{"formula": "freestanding (101)-oriented nonpolar Pbcn HfO₂ thin film with a thickness of 8 cation layers", "case": "indexed on a 4.9 × 5.7 × 5.2 Å cell, with 2 H2O taken up on each face per 41 Å² cell", "xc": "one-shot HSE06 on r2SCAN+rVV10 orbitals and geometries", "remark": "not checked against measurements", "formation energy relative to monoclinic P21/c bulk and gas-phase H₂O at 0 K [meV per cation]": 175.0, "E(parent bulk) − E(monoclinic P21/c bulk) [meV per cation]": 65.4}